First-principles data

We ran HSE06 on the $\mathrm{Mo_{In}}$–$\mathrm{F_{i}}$ pair in bixbyite In$_{2}$O$_{3}$ (in its lowest form at each charge) (remark: not checked against measurements) and found that its relaxation volume in charge state 0 is 1.4 Å^3.
When the $\mathrm{Al_{Ge}}$–$\mathrm{S_{Ge}}$ pair in diamond-cubic Ge (in its lowest form at each charge) is calculated with HSE06, the relaxation volume in charge state 0 is 4.6 Å^3, the formation energy sensitivity to equibiaxial tensile strain in the (001) plane for the defect with charge 0, ∂E$_{form}$/∂ε is -27 meV/%, the strain derivative of the defect formation energy for uniaxial stress along [110] (tensile strain positive), charge state 0, minimum over defect orientations is -34 meV/% and the strain sensitivity of the defect formation energy under [110] uniaxial tensile stress, signed maximum over orientations (q = 0) is 7 meV/%.
When the $\mathrm{Y_{Zr}}$–$\mathrm{V_{O}}$ pair in zircon-type ZrSiO$_{4}$ (in its lowest form at each charge) is calculated with DD-r2SCAN (remark: not checked against measurements), the ΔV$_{rel}$ (q = +1, E$_{F}$ = E$_{V}$) is 7.7 Å^3, the relaxation volume at charge +1, Fermi level at the bottom of the conduction band is 12.0 Å^3, the change in formation energy per unit tensile biaxial strain in the (001) plane for charge state +1 with the Fermi level at the valence band maximum is -123 meV/%, the rate of change of the formation energy with uniaxial-stress tensile strain along [100], q = +1, Fermi energy at the valence band edge, lowest value over orientations is -113 meV/% and the max ∂E$_{form}$/∂ε for [100] uniaxial stress, tension positive, maximum taken over orientations, charge state q = +1, ε$_{F}$ = VBM is -3 meV/%.
We ran HSE06 on the $\mathrm{C_{O}}$–$\mathrm{Ge_{Si}}$ pair in alpha-quartz SiO$_{2}$ (space group #154) (in its lowest form at each charge) (remark: not checked against measurements) and found that its ΔV$_{rel}$ (q = -1, E$_{F}$ = E$_{V}$) is 12.0 Å^3 and its relaxation volume at charge -1, Fermi level at the bottom of the conduction band is -4.8 Å^3.
We ran HSE06 on the $\mathrm{As_{Ge}}$–$\mathrm{Sb_{Ge}}$ pair in rutile GeO$_{2}$ (in its lowest form at each charge) (remark: not checked against measurements) and found that its relaxation volume in charge state 0 is 17.2 Å^3, its formation energy sensitivity to equibiaxial tensile strain in the (001) plane for the defect with charge 0, ∂E$_{form}$/∂ε is -278 meV/% and its strain coefficient of the formation energy for uniaxial stress along [100], tension positive, charge state q = 0 is -76 meV/%.
When the $\mathrm{Mg_{Al}}$–$\mathrm{Si_{Al}}$ pair in θ-Al$_{2}$O$_{3}$ (in its lowest form at each charge) is calculated with DD-r2SCAN (remark: not checked against measurements), the ΔV$_{rel}$ (q = +1, E$_{F}$ = E$_{V}$) is 4.2 Å^3 and the relaxation volume at charge +1, Fermi level at the bottom of the conduction band is 11.5 Å^3.
We ran PBEsol on C at a vacancy of Pt near Pt on Si's site in PtSi (space group #62) (remark: the crystal distorts easily, so it may depend on the cell; may depend on the cell's size) and found that its relaxation volume in a 192-site supercell is 2.9 Å^3, its shortest defect–Si distance is 1.84 Å and its QTAIM charge of the C defect atom is -1.66 e.
When the $\mathrm{Cl_{C}}$–$\mathrm{N_{C}}$ pair in 4H-SiC (in its lowest form at each charge) is calculated with HSE06 (remark: not checked against measurements), the ΔV$_{rel}$ (q = +1, E$_{F}$ = E$_{V}$) is 12.3 Å^3, the relaxation volume at charge +1, Fermi level at the bottom of the conduction band is 12.7 Å^3, the change in formation energy per unit tensile biaxial strain in the (001) plane for charge state +1 with the Fermi level at the valence band maximum is -372 meV/%, the rate of change of the formation energy with uniaxial-stress tensile strain along [100], q = +1, Fermi energy at the valence band edge, lowest value over orientations is -272 meV/% and the max ∂E$_{form}$/∂ε for [100] uniaxial stress, tension positive, maximum taken over orientations, charge state q = +1, ε$_{F}$ = VBM is -73 meV/%.
We ran HSEsol on Ca on Ga's site next to Fe on Ga's site in wurtzite GaN (space group P63mc) (in its lowest form at each charge) (remark: not checked against measurements) and found that its ΔV$_{rel}$ (q = -1, E$_{F}$ = E$_{V}$) is 11.5 Å^3, its relaxation volume at charge -1, Fermi level at the bottom of the conduction band is 5.6 Å^3, its change in formation energy per unit tensile biaxial strain in the (001) plane for charge state -1 with the Fermi level at the valence band maximum is -250 meV/%, its rate of change of the formation energy with uniaxial-stress tensile strain along [100], q = -1, Fermi energy at the valence band edge, lowest value over orientations is -86 meV/% and its max ∂E$_{form}$/∂ε for [100] uniaxial stress, tension positive, maximum taken over orientations, charge state q = -1, ε$_{F}$ = VBM is -80 meV/%.
We ran HSE06 on $\mathrm{Ti_{i}}$ in zinc-blende BAs (in the lowest form on its migration path) (remark: not checked against measurements) and found that its ΔV$_{rel}$ (q = +1, E$_{F}$ = E$_{V}$) is 17.1 Å^3 and its relaxation volume at charge +1, Fermi level at the bottom of the conduction band is 16.0 Å^3.
We ran HSE06 on the $\mathrm{La_{Hf}}$–$\mathrm{F_{i}}$ pair in baddeleyite-type HfO$_{2}$ (in its lowest form at each charge) (remark: not checked against measurements) and found that its ΔV$_{rel}$ (q = -2, E$_{F}$ = E$_{V}$) is 16.7 Å^3, its relaxation volume at charge -2, Fermi level at the bottom of the conduction band is 16.5 Å^3, its change in formation energy per unit tensile biaxial strain in the (001) plane for charge state -2 with the Fermi level at the valence band maximum is -274 meV/% and its dE^f/dε under [100] uniaxial tension, charge state -2, E$_{F}$ = E$_{V}$ is -125 meV/%.
We ran r²SCAN on the $\mathrm{V_{Ga}}$–$\mathrm{H_{i}}$ pair in zinc-blende GaAs (in its lowest form at each charge) and found that its ΔV$_{rel}$ (q = -2, E$_{F}$ = E$_{V}$) is -8.0 Å^3, its relaxation volume at charge -2, Fermi level at the bottom of the conduction band is -43.5 Å^3, its change in formation energy per unit tensile biaxial strain in the (001) plane for charge state -2 with the Fermi level at the valence band maximum is 41 meV/%, its rate of change of the formation energy with uniaxial-stress tensile strain along [110], q = -2, Fermi energy at the valence band edge, lowest value over orientations is 13 meV/% and its max ∂E$_{form}$/∂ε for [110] uniaxial stress, tension positive, maximum taken over orientations, charge state q = -2, ε$_{F}$ = VBM is 27 meV/%.
When Na on Ca's site next to interstitial H in CaF2 (space group Fm-3m) (in its lowest form at each charge) is calculated with HSE06 (remark: not checked against measurements), the ΔV$_{rel}$ (q = +1, E$_{F}$ = E$_{V}$) is 7.8 Å^3 and the relaxation volume at charge +1, Fermi level at the bottom of the conduction band is 20.0 Å^3.
We ran DD-r2SCAN on $\mathrm{Bi_{Y}}$ in cubic Y$_{2}$O$_{3}$ (space group #206) (in its lowest form at each charge) (remark: not checked against measurements) and found that its relaxation volume in charge state 0 is 4.7 Å^3, its formation energy sensitivity to equibiaxial tensile strain in the (001) plane for the defect with charge 0, ∂E$_{form}$/∂ε is -46 meV/%, its strain derivative of the defect formation energy for uniaxial stress along [110] (tensile strain positive), charge state 0, minimum over defect orientations is -21 meV/% and its strain sensitivity of the defect formation energy under [110] uniaxial tensile stress, signed maximum over orientations (q = 0) is -17 meV/%.
We ran DD-r2SCAN on the $\mathrm{Al_{Si}}$–$\mathrm{Mg_{Si}}$ pair in beta-Si$_{3}$N$_{4}$ (in its lowest form at each charge) (remark: not checked against measurements) and found that its ΔV$_{rel}$ (q = -1, E$_{F}$ = E$_{V}$) is 10.8 Å^3, its relaxation volume at charge -1, Fermi level at the bottom of the conduction band is 8.6 Å^3, its change in formation energy per unit tensile biaxial strain in the (001) plane for charge state -1 with the Fermi level at the valence band maximum is -390 meV/%, its rate of change of the formation energy with uniaxial-stress tensile strain along [100], q = -1, Fermi energy at the valence band edge, lowest value over orientations is -169 meV/% and its max ∂E$_{form}$/∂ε for [100] uniaxial stress, tension positive, maximum taken over orientations, charge state q = -1, ε$_{F}$ = VBM is -72 meV/%.
We ran DD-r2SCAN on the $\mathrm{B_{Be}}$–$\mathrm{H_{i}}$ pair in wurtzite BeO (in its lowest form at each charge) (remark: the pair may not be bound; not checked against measurements) and found that its ΔV$_{rel}$ (q = +2, E$_{F}$ = E$_{V}$) is 3.2 Å^3, its relaxation volume at charge +2, Fermi level at the bottom of the conduction band is 19.5 Å^3, its change in formation energy per unit tensile biaxial strain in the (001) plane for charge state +2 with the Fermi level at the valence band maximum is 56 meV/%, its rate of change of the formation energy with uniaxial-stress tensile strain along [100], q = +2, Fermi energy at the valence band edge, lowest value over orientations is 19 meV/% and its max ∂E$_{form}$/∂ε for [100] uniaxial stress, tension positive, maximum taken over orientations, charge state q = +2, ε$_{F}$ = VBM is 26 meV/%.
When interstitial sulfur diffusion in WC (space group #187) (at rest S takes a site of C and pushes that atom out, at the highest saddle for diffusion in three dimensions, S next to 3 W and 6 C) is calculated with r²SCAN (remark: rough, from a coarse k-mesh), the relaxation volume is 17.9 Å^3.
When the $\mathrm{N_{i}}$–$\mathrm{V_{Al}}$ pair in AuAl (space group #11) (vacancy on the 2e Al site whose nearest neighbor is Au at 2.59 Å, in a hole beside the vacant site, cell with β = 92°) is calculated with r²SCAN (remark: only metastable, as the same atoms are lower as a pair), the relaxation volume in a 240-site supercell is 5.1 Å^3, the shortest defect–Al distance is 1.82 Å, the distance from the N defect atom to the center of the vacant site is 3.73 Å and the QTAIM charge of the N defect atom is -2.17 e.
We ran HSE06 on the $\mathrm{Sc_{Mg}}$–$\mathrm{Ti_{Mg}}$ pair in rock-salt MgO (in its lowest form at each charge) (remark: the pair may not be bound; not checked against measurements) and found that its ΔV$_{rel}$ (q = +2, E$_{F}$ = E$_{V}$) is 7.9 Å^3 and its relaxation volume at charge +2, Fermi level at the bottom of the conduction band is 28.5 Å^3.
When the $\mathrm{Cd_{Ga}}$–$\mathrm{V_{P}}$ pair in zinc-blende GaP (space group #216) (in its lowest form at each charge) is calculated with HSE06 (remark: not checked against measurements), the relaxation volume in charge state 0 is -8.9 Å^3, the formation energy sensitivity to equibiaxial tensile strain in the (001) plane for the defect with charge 0, ∂E$_{form}$/∂ε is 56 meV/%, the strain derivative of the defect formation energy for uniaxial stress along [110] (tensile strain positive), charge state 0, minimum over defect orientations is 7 meV/% and the strain sensitivity of the defect formation energy under [110] uniaxial tensile stress, signed maximum over orientations (q = 0) is 47 meV/%.
We ran DD-r2SCAN on the $\mathrm{O_{C}}$–$\mathrm{V_{C}}$ pair in diamond (C) (in its lowest form at each charge) (remark: the spin is unsure) and found that its ΔV$_{rel}$ (q = -1, E$_{F}$ = E$_{V}$) is 2.3 Å^3, its relaxation volume at charge -1, Fermi level at the bottom of the conduction band is 1.4 Å^3, its biaxial strain coefficient of the defect formation energy ((001) plane, tensile positive), lowest value over all orientations, charge state -1, Fermi energy at the valence-band edge is -166 meV/%, its largest (most positive) strain derivative of the formation energy among defect orientations, (001) biaxial tension, charge state -1, Fermi level at the valence band maximum is -23 meV/%, its rate of change of the formation energy with uniaxial-stress tensile strain along [110], q = -1, Fermi energy at the valence band edge, lowest value over orientations is -132 meV/% and its max ∂E$_{form}$/∂ε for [110] uniaxial stress, tension positive, maximum taken over orientations, charge state q = -1, ε$_{F}$ = VBM is 75 meV/%.
When $\mathrm{Pt_{i}}$ in rutile SnO$_{2}$ (in the lowest form on its migration path) is calculated with r²SCAN (remark: not checked against measurements), the ΔV$_{rel}$ (q = +2, E$_{F}$ = E$_{V}$) is 14.9 Å^3 and the relaxation volume at charge +2, Fermi level at the bottom of the conduction band is 32.1 Å^3.
We ran HSE06 on a vanadium-for-hafnium substitution in zircon-type HfSiO$_{4}$ (in its lowest form at each charge) (remark: not checked against measurements) and found that its ΔV$_{rel}$ (q = -1, E$_{F}$ = E$_{V}$) is -2.0 Å^3 and its relaxation volume at charge -1, Fermi level at the bottom of the conduction band is -6.0 Å^3.
When the $\mathrm{Sn_{Zn}}$–$\mathrm{V_{O}}$ pair in wurtzite ZnO (space group #186) (in its lowest form at each charge) is calculated with r²SCAN (remark: not checked against measurements), the ΔV$_{rel}$ (q = +2, E$_{F}$ = E$_{V}$) is 10.7 Å^3, the relaxation volume at charge +2, Fermi level at the bottom of the conduction band is 14.0 Å^3, the change in formation energy per unit tensile biaxial strain in the (001) plane for charge state +2 with the Fermi level at the valence band maximum is -126 meV/%, the rate of change of the formation energy with uniaxial-stress tensile strain along [100], q = +2, Fermi energy at the valence band edge, lowest value over orientations is -38 meV/% and the max ∂E$_{form}$/∂ε for [100] uniaxial stress, tension positive, maximum taken over orientations, charge state q = +2, ε$_{F}$ = VBM is -31 meV/%.